First-principles data

Task: estimate the SevenNet-l3i5+D3(BJ) (machine-learned potential) result for Zn4CdSSe4 (space group #44) (sheared by +3.6% between the [001] and [100] axes).
Answer: energy relative to the unstrained cell 2.501 meV/atom and shear stress 0.974 GPa

Task: estimate the LDA result for MoTaS2Se2 (space group #156) (3 GPa).
Answer: density of states within about 0.2 eV of the Fermi level 0.439 states/eV per atom